At the transition-state theory on optB88-vdW//r2SCAN+rVV10 level, the reaction Mo(CO)6 → Mo(CO)5* + CO at a full inhibitor layer of butylphosphonic acid (bound by BuPO3H2 + OH* → PC4H10O3* + H2O; 3.4 per nm²), less one molecule per cell, on amorphous SiO2 with 4.1 OH per nm² (1.45 nm² cell, gas at 10 Pa) (remark: not checked against measurements; from a constrained structure, not a true saddle; one patch of a glass that a learned potential made; the slab has a lower form; with estimated vibrations) shows a log₁₀ of the net reaction rate per surface site (s⁻¹) at 150 °C, side reactions ignored of -16.3, a log₁₀ of the net reaction rate per surface site (s⁻¹) at 250 °C, side reactions ignored of -12.1 and a log₁₀ of the net reaction rate per surface site (s⁻¹) at 350 °C, side reactions ignored of -10.2.

At the optB88-vdW//rev-vdW-DF2 level, SiH$_{2}$N(CH$_{3}$)$_{2}$(ads) → SiHN(CH$_{3}$)$_{2}$(ads) + H(ads) on the Mo(111) surface (remark: the same calculation in rev-vdW-DF2 missed its lab check) shows a transition-state energy relative to the adsorbed reactant of 0.28 eV.

According to HSE06 ΔSCF on r2SCAN+rVV10 geometries, an F atom (bonded to Al of the surface; F-surface Al 1.68 Å) of reacted SF6 (split into F3S (on N) and 3 × F (on Al)) on pristine AlN(10$\bar{1}$0) (adsorption density 1.08 nm⁻²) (remark: not checked against measurements; other products may be lower) has a chemical shift ΔE$_{b}$ of the fluorine 1s binding energy relative to fluorine bonded to sulfur in SF$_{6}$ vapour of -6.34 eV.

At the rev-vdW-DF2 on r2SCAN+rVV10 geometries level, the reaction Si-N + HBr → Si-Br + H-N of one molecule with one Si-N bond in non-crystalline Si$_{2}$N$_{2}$O (attack on Si bonded to 1 O and 3 N, at one 1.73 Å bond chosen for a low-energy TS, the leaving N linking 3 Si with angles of 93° and 156° to that bond) (remark: barely checked against measurements; a learned potential made the glass; probably about 0.2 eV too low, to judge by coupled cluster on molecules; the highest of 2 saddles; the attacked bond doesn't fully break; a higher saddle may lie on the way) shows an E(TS) − E(free molecule) − E(empty glass) of 1.14 eV and a barrier height from the molecule's lowest-energy configuration adjacent to the bond of 0.48 eV.

At the scalar-relativistic ωB97M-V level, a neutral Al atom interacting with a neutral Hg atom in vacuum (zero of energy at infinitely separated atoms, lowest electronic state obtained) (remark: not checked against measurements) shows a pair potential V(r) at r = 0.25 Å of 9759.2 eV, a pair potential V(r) at r = 0.3 Å of 6261.5 eV, a pair potential V(r) at r = 0.35 Å of 4223.7 eV, a pair potential V(r) at r = 0.4 Å of 2951.5 eV, a pair potential V(r) at r = 0.45 Å of 2107.7 eV and a pair potential V(r) at r = 0.5 Å of 1531.2 eV.

According to r2SCAN on r2SCAN+rVV10 geometries, a Cl atom (in ClZn; bonded to Zn) of reacted ZnCl2 (split into ClZn (on Cu) and Cl (on Cu)) on adsorbate-free Cu (111) facet (adsorption density 1.14 nm⁻²) (remark: other products may be lower) has a ground-state Bader charge of Cl of -0.57 e.

According to r2SCAN+rVV10, 1T-SnS$_{2}$ monolayer, free-standing, with adjacent upper-face and lower-face S vacancies at minimum separation and one Re atom (remark: this method missed its lab check; the top is a crossing of two electronic states) has a transition-state energy for passing through the sheet, relative to bulk Re of 3.58 eV and an energy of the penetration transition state referenced to the adatom on the pristine sheet of 0.33 eV.

According to r2SCAN+rVV10, a free-standing (110) film of 7 cation layers cut from rock salt (Fm-3m) GaN (bare) (remark: not checked against measurements; it may have no barrier to the lower form; only metastable) has a separation of cation layers 1 and 2 (layer 1 outermost, mean of the two faces) of 1.308 Å, a separation of cation layers 2 and 3 (layer 1 outermost, mean of the two faces) of 1.617 Å and a separation of cation layers 3 and 4 (layer 1 outermost, mean of the two faces) of 1.463 Å.

At the ωB97M-V//ωB97X-D3(BJ) level, Cl atom loss from gas-phase AsO$_{2}$Cl⁻ to give AsO$_{2}$⁻ (remark: not checked against measurements) shows an energy of dissociation at 0 K of 2.08 eV.

At the r²SCAN level, Ni on Al's site in YAG (Y3Al5O12) (Ia-3d) (on the 16a site with 6 O neighbours at a mean 1.92 Å) shows a Bader charge of the Ni atom in charge state +1 of 1.63 e, a Bader charge of the Ni atom in charge state 0 of 1.51 e and a Bader charge of the Ni atom in charge state -1 of 1.32 e.

According to ωB97M-V/SMD//B3LYP-D4 with no outer waters, [SbOF(OH)$_{4}$]²⁻(aq) (octahedrally coordinated, singlet spin state) has a WBI of the Sb-F bond of 0.38, a Sb–O(oxo) Wiberg bond order of 0.90, a Sb–OH Wiberg bond index (min) of 0.51 and a Sb–OH Wiberg bond order (highest value) of 0.55.

According to HSE06 on r2SCAN+rVV10 geometries, bulk Hf$_{0.5}$Zr$_{0.5}$O$_{2}$ (orthorhombic, Pca2_1, No. 29) (ordered alloy, at -2% biaxial strain in its (111) plane) (remark: not checked against measurements) has a computed energy gap of 5.77 eV.

According to LDA, GaN in the NaCl (B1) structure containing 8.33% zinc and 8.33% zirconium on the metal sites (fully relaxed, single Ga$_{40}$Zn$_{4}$Zr$_{4}$N$_{48}$ SQS) (remark: the same calculation in r2SCAN+rVV10 missed its lab check) has an energy referenced to the wurtzite polymorph of 673.6 meV per formula unit.

According to r2SCAN-D4//ωB97X-D3(BJ), the gas-phase ion-pair formation e⁻ + Zn(OH)(iPr-amd) → Zn(iPr-amd)⁺ + OH⁻ + e⁻ (iPr-amd: N,N'-diisopropylacetamidinato) (remark: not checked against measurements) has a 0 K thermochemical threshold energy of 8.99 eV.

At the rev-vdW-DF2//r2SCAN+rVV10 level, tetraisopropoxohafnium adsorbed on bare (0001) face of ruthenium (cell footprint 1.57 nm²) (remark: this method missed its lab check on desorption) shows an energy of molecular adsorption, with negative values meaning bound of -2.71 eV.

At the r²SCAN level, Si-substituted InP (F-43m, 1.56% Si occupancy on the In site, 3.1×10²⁰ cm⁻³) (ordered neutral dopants, lattice constants fixed at pristine r2SCAN+rVV10 values) (remark: not checked against measurements) shows a difference in Fermi level depth in the conduction band (with SOC minus without, undoped host, rigid bands, equal electron count) of -0.002 eV.